Simulation summary

lithium hexafluoroaurate (No. 148) was studied in r2SCAN meta-GGA, where its electron mass (in the ab plane) equals 15 m_e and its electron mass (along c) equals 5.7 m_e.